Simulation summary

formula & functional & remark & activation barrier from the separately adsorbed reactants [eV] \\
\hline
reaction Mo(CH2CHCH2)Cp(CO)2* + O* → Mo(CH2CHCH2)(CO)2* + cyclo[CH(O)CHCHCHCH]* on Mo(110) & optB88-vdW//rev-vdW-DF2 & the same calculation in rev-vdW-DF2 missed its lab check; the saddle is only one stage's, and another may be higher; DFT didn't follow the whole path & 3.39 \\
the reaction cyclo[C(C)CHCHCHCH]* + O* → cyclo[C(C)CCHCHCH]* + OH* on Rh(211) & RPBE//rev-vdW-DF2 & - & 1.65 \\
CH3C(O)CHCHCHC + O → CH3C(O)CHCCHC + OH reaction with all species adsorbed on Ru(0001) & RPBE//rev-vdW-DF2 & - & 1.62 \\
Al(C$_2$H$_5$)$_2$* + CuCl* → Al(C$_2$H$_5$)$_2$Cl* + Cu* step on the (001) surface of θ-CuAl$_2$ with Al termination & RPBE//rev-vdW-DF2 & - & 0.50 \\
H$_2$O* + F* → HF* + OH* on Ir(111) & optB88-vdW//rev-vdW-DF2 & the same calculation in rev-vdW-DF2 missed its lab check; the saddle is only one stage's, and another may be higher; DFT didn't follow the whole path; the top lies below the separated reactants or products & 0.31 \\
reaction Ti(CH$_3$)Cl$_3$* + H* → TiCl$_3$* + CH$_4$* on the N/Ti-terminated TiN(100) surface & r²SCAN+rVV10//rev-vdW-DF2 & the same calculation in rev-vdW-DF2 missed its lab check & 0.62 \\
TiCl$_4$* + AlH$_2$* → AlH$_2$Cl* + TiCl$_3$* step on the (110) surface of Al$_3$Ti with Al termination & RPBE//rev-vdW-DF2 & - & 0.34 \\
the reaction WCl5* + Si* → WCl4* + SiCl* on Si-terminated tetragonal WSi2(112) & RPBE//rev-vdW-DF2 & a lower path, on which other bonds change too, may exist; a reactant or product has no intact minimum & 1.00 \\
reaction Ti(C$_2$H$_5$)Cl$_3$* + H* → TiCl$_3$* + C$_2$H$_6$* on Al-terminated γ-TiAl(110) & r²SCAN+rVV10//rev-vdW-DF2 & the same calculation in rev-vdW-DF2 missed its lab check; a much lower path may exist; the slab's lower magnetic state isn't used & 1.40 \\
CCCHO* + O* → CCCO* + OH* on Cu(111) & RPBE//rev-vdW-DF2 & - & 0.60 \\